Simulation summary

Bi(IO3)(SeO4) in P21/c by r2SCAN+rVV10 -> volume 13.5 Å³ per atom
Tl4PbBi3 in #25 by DFT-r2SCAN -> volume 31.8 Å³ per atom